PBE gives tetragonal Ag$_{3}$Ba$_{2}$Ge$_{5}$ (space group P-4m2) an E$_{form}$ of -0.33 eV/atom.
r²SCAN, of the electrons alone gives KCuSe (space group P63/mmc) a birefringence of 0.851 and a refractive index (RI) of 2.539.
r2SCAN gives PtBr2 (space group Pnnm) a mean atomic volume of 28.8 A^3/atom.
r²SCAN+D3 gives trigonal Lu$_{2}$H$_{2}$OI$_{2}$ (space group P3m1) a calculated density of 7.80 g/cm3 and an E$_{hull}$ (compound itself excluded from the hull) of 27 meV atom⁻¹.
HSE06 gives triclinic Zn$_{3}$NaBO$_{5}$ (space group P1) a calculated E$_{g}$ of 3.91 eV.
r²SCAN, for the best-conducting or the mean polarisation gives PdZn2 (space group Pnma) (wavelength: 633, thickness: 10) (remark: above a zero of ε1 at 3.26 eV that is too damped to count) a lowest plasmon energy for the most conductive or the average polarisation of 12.73 eV.
r2SCAN gives orthorhombic IrThSi$_{2}$ (space group Cmcm) a phonon-limited resistivity along the most conductive direction at 300 K of 17.03 uOhm cm, a maximum-to-minimum directional resistivity ratio of 2.85, a ρ$_{ph}$(77 K) from Ziman's formula with r2SCAN of 3.43 uOhm cm, a temperature coefficient of the phonon-limited resistivity at 300 K in r2SCAN of 0.377 % per K, a τ$_{Drude}$ (300 K, r2SCAN) of 11.2 fs and an intraband plasma energy at the r2SCAN level of 4.33 eV.
r2SCAN gives MgGe2 (space group Cmcm) a hyperbolic window width ΔE of 0.00 eV, a C* (CIE L*C*h) of 4, a L* value of 88, a CIELAB red–green component of 2, a yellowness (b*) of 3 and a minimum plasma energy over polarizations of 6.50 eV.